the gas-phase dissociative ionization e⁻ + MoO2Cl(OiPr) → MoOCl(OiPr) + O⁺ + 2 e⁻ was studied in PBE0-D3(BJ)//ωB97X-D3(BJ) (remark: not checked against measurements), where its thermochemical threshold at 0 K equals 19.97 eV.

the gas-phase dissociative electron attachment e⁻ + WF2Cl3 → WF2Cl2 + Cl⁻ was studied in CCSD(T)//ωB97X-D3(BJ) (remark: not checked against measurements), where its thermochemical threshold at 0 K equals -0.20 eV.

Within B2GP-PLYP-D3(BJ)//ωB97X-D3(BJ), dissociative ionization of gas-phase AlCl(PH3) by electron impact to give Al(PH3)⁺ + Cl + 2e⁻ (remark: not checked against measurements) is found to have a thermochemical threshold at 0 K of 10.27 eV.

electron-impact ion-pair formation from gas-phase SiF2(NiPr2) yielding SiF2⁻ and rearranged NiPr2⁺ was studied in r2SCAN-D4//ωB97X-D3(BJ) (remark: not checked against measurements), where its thermochemical threshold at 0 K equals 6.87 eV.

Within ωB97M-V//ωB97X-D3(BJ), the gas-phase ion-pair formation e⁻ + AlH2(NMe3) → AlH2⁻ + NMe3⁺ + e⁻ (remark: not checked against measurements) is found to have a thermochemical threshold at 0 K of 7.75 eV.

Within PBE0-D3(BJ)//ωB97X-D3(BJ), O⁺ fragment ion production via e⁻ + MoOClBr → MoClBr + O⁺ + 2e⁻ in the gas phase (remark: not checked against measurements) is found to have a thermochemical threshold at 0 K of 20.26 eV.

Within PBE0-D3(BJ)//ωB97X-D3(BJ), the gas-phase dissociative electron attachment e⁻ + SiClI → SiI + Cl⁻ (remark: not checked against measurements) is found to have a thermochemical threshold at 0 K of 0.74 eV.

dissociative ionization of gas-phase MnBr(CO)4 by electron impact to give Mn(CO)4⁺ + Br + 2e⁻ was studied in r2SCAN-D4//ωB97X-D3(BJ) (remark: not checked against measurements; a ground state's spin is unsure), where its thermochemical threshold at 0 K equals 11.25 eV.

Within ωB97M-V//ωB97X-D3(BJ), the gas-phase dissociative electron attachment e⁻ + GeHMeCl → GeMeCl⁻ + H (remark: not checked against measurements) is found to have a thermochemical threshold at 0 K of 0.81 eV.

the gas-phase ion-pair formation e⁻ + ZrCl2(NMe2)2 → ZrCl2(NMe2)⁺ + NMe2⁻ + e⁻ was studied in B2GP-PLYP-D3(BJ)//ωB97X-D3(BJ) (remark: not checked against measurements), where its thermochemical threshold at 0 K equals 10.21 eV.

Within PBE0-D3(BJ)//ωB97X-D3(BJ), dissociative ionization of gas-phase FeOBr by electron impact to give FeBr⁺ + O + 2e⁻ (remark: not checked against measurements) is found to have a thermochemical threshold at 0 K of 12.29 eV.

the gas-phase dissociative ionization e⁻ + ZrCl3(NEt2) → ZrCl3⁺ + NEt2 + 2 e⁻ was studied in r2SCAN-D4//ωB97X-D3(BJ) (remark: not checked against measurements), where its thermochemical threshold at 0 K equals 11.47 eV.

the OH⁻ + WO fragmentation channel in DEA to gaseous WO(OH) was studied in ωB97M-V//ωB97X-D3(BJ) (remark: not checked against measurements; a ground state's spin is unsure), where its thermochemical threshold at 0 K equals 3.07 eV.

the NH2⁻ + MoO2 fragmentation channel in DEA to gaseous MoO2(NH2) was studied in PBE0-D3(BJ)//ωB97X-D3(BJ) (remark: not checked against measurements), where its thermochemical threshold at 0 K equals 3.59 eV.

Within PBE0-D3(BJ)//ωB97X-D3(BJ), Cl atom elimination from CHFClBr upon gas-phase electron capture to leave the CHFBr⁻ anion (remark: not checked against measurements) is found to have a thermochemical threshold at 0 K of 2.20 eV.

Within r2SCAN-D4//ωB97X-D3(BJ), the reaction GeF4(thf)(g) + e⁻ → GeF4⁻(g) + THF(g) (thf: tetrahydrofuran) (remark: not checked against measurements) is found to have a thermochemical threshold at 0 K of -0.91 eV.

the gas-phase dissociative ionization e⁻ + CuH(acac) → Cu(acac) + H⁺ + 2 e⁻ (acac: acetylacetonato) was studied in ωB97M-V//ωB97X-D3(BJ) (remark: not checked against measurements), where its thermochemical threshold at 0 K equals 15.32 eV.

Within r2SCAN-D4//ωB97X-D3(BJ), dissociative ionization of gas-phase GaClI by electron impact to give GaI⁺ + Cl + 2e⁻ (remark: not checked against measurements) is found to have a thermochemical threshold at 0 K of 11.46 eV.

Within r2SCAN-D4//ωB97X-D3(BJ), the gas-phase dissociative electron attachment e⁻ + AlMe3(AsH3) → AlMe2(AsH3) + CH3⁻ (remark: not checked against measurements) is found to have a thermochemical threshold at 0 K of 3.35 eV.

the gas-phase dissociative electron attachment e⁻ + AlMe2(dmae) → AlMe2⁻ + dmae (dmae: 2-dimethylaminoethoxo) was studied in PBE0-D3(BJ)//ωB97X-D3(BJ) (remark: not checked against measurements), where its thermochemical threshold at 0 K equals 4.75 eV.

Within r2SCAN-D4//ωB97X-D3(BJ), the gas-phase ion-pair formation e⁻ + ZnMeBr → ZnBr⁻ + CH3⁺ + e⁻ (remark: not checked against measurements) is found to have a thermochemical threshold at 0 K of 10.97 eV.

Within r2SCAN-D4//ωB97X-D3(BJ), dissociative ionization of gas-phase TaI2 by electron impact to give TaI⁺ + I + 2e⁻ (remark: not checked against measurements; includes a large, rough spin-orbit shift; a ground state's spin is unsure) is found to have a thermochemical threshold at 0 K of 10.90 eV.

Within B2GP-PLYP-D3(BJ)//ωB97X-D3(BJ), the gas-phase dissociative ionization e⁻ + MoOCl(NMe2) → MoOCl⁺ + NMe2 + 2 e⁻ (remark: not checked against measurements; a ground state's spin is unsure) is found to have a thermochemical threshold at 0 K of 11.70 eV.

Within PBE0-D3(BJ)//ωB97X-D3(BJ), the gas-phase ion-pair formation e⁻ + SnMe3(NEt2) → SnMe2(NEt2)⁺ + CH3⁻ + e⁻ (remark: not checked against measurements) is found to have a thermochemical threshold at 0 K of 8.68 eV.

dissociative ionization of gas-phase SiH3(OH) by electron impact to give SiH2(OH)⁺ + H + 2e⁻ was studied in r2SCAN-D4//ωB97X-D3(BJ) (remark: not checked against measurements), where its thermochemical threshold at 0 K equals 11.20 eV.

Within ωB97M-V//ωB97X-D3(BJ), the gas-phase dissociative electron attachment e⁻ + AlEt2Cl → AlEt2 + Cl⁻ (remark: not checked against measurements) is found to have a thermochemical threshold at 0 K of 1.78 eV.

Within PBE0-D3(BJ)//ωB97X-D3(BJ), the gas-phase dissociative ionization e⁻ + AlHEt → AlEt + H⁺ + 2 e⁻ (remark: not checked against measurements) is found to have a thermochemical threshold at 0 K of 15.69 eV.

the gas-phase ion-pair formation e⁻ + GeMe3(SiCl3) → GeMe2(SiCl3)⁺ + CH3⁻ + e⁻ was studied in PBE0-D3(BJ)//ωB97X-D3(BJ) (remark: not checked against measurements), where its thermochemical threshold at 0 K equals 10.19 eV.

Within r2SCAN-D4//ωB97X-D3(BJ), the gas-phase dissociative electron attachment e⁻ + GeMe3(NEt2) → GeMe3⁻ + NEt2 (remark: not checked against measurements) is found to have a thermochemical threshold at 0 K of 1.74 eV.

Within ωB97M-V//ωB97X-D3(BJ), the OH⁻ + SbO(OH) fragmentation channel in DEA to gaseous SbO(OH)2 (remark: not checked against measurements) is found to have a thermochemical threshold at 0 K of 0.22 eV.

Br⁺ fragment ion production via e⁻ + RuCl2Br2 → RuCl2Br + Br⁺ + 2e⁻ in the gas phase was studied in r2SCAN-D4//ωB97X-D3(BJ) (remark: not checked against measurements), where its thermochemical threshold at 0 K equals 13.96 eV.

Within ωB97M-V//ωB97X-D3(BJ), the gas-phase dissociative electron attachment e⁻ + Mo(NtBu)H → Mo(NtBu) + H⁻ (remark: not checked against measurements; a ground state's spin is unsure) is found to have a thermochemical threshold at 0 K of 2.25 eV.